{"formula": "RuCoNi", "sg": "Pmm2", "case": "(010) surface, 8.9 Å thick film", "xc": "PBEsol", "calculated VBM–CBM gap [eV]": 0.00}